DFT results

According to r²SCAN+rVV10, SiMe2(NMe2)2 adsorbed on bare MgO(100) (coverage 0.71 per nm², intact) has a shortest N-Mg bond length between adsorbate and surface of 2.45 angstrom, a largest change in silicon-nitrogen bond length on adsorption of 0.052 angstrom, a largest change in carbon-nitrogen bond length on adsorption of 0.030 angstrom and a largest change in silicon-carbon bond length on adsorption of -0.011 angstrom.